Task: estimate the r²SCAN result for ordered Al0.5Ga1.5S3 (space group P1, no. 1).
Answer: static dielectric constant 9

Q: What does GGA-PBEsol give for CsKAg2O4 (space group C2, no. 5) (ε_biax = -3% in the (001) plane, all other strains zero)?
A: The static dielectric constant is 7.

Task: estimate the GGA-PBEsol result for NaLi2BiI6 (space group R3, no. 146) ((0001) biaxial strain, ε = +1.5%).
Answer: static dielectric constant 13

Q: What does r²SCAN give for AgCd2InS4 (space group I-42m, no. 121) ((001) biaxial strain, ε = -4.5%) (remark: doubtful)?
A: The static dielectric constant is 9.

Task: estimate the GGA-PBEsol result for BaSnF6 (barium hexafluorostannate) (space group Fm-3m, no. 225) ((001) biaxial strain, ε = +0.8%).
Answer: static dielectric constant 5

Q: What does r2SCAN+D3(BJ) give for Sc2Se3 (space group C2/m) (remark: doubtful)?
A: The static dielectric constant is 19.

Q: What does GGA-PBEsol give for Rb2Na2ZrS3Se (space group P1, no. 1)?
A: The static dielectric constant is 6.

Q: What does r²SCAN give for MgAg2SiS4 (space group I-42m, no. 121)?
A: The static dielectric constant is 8.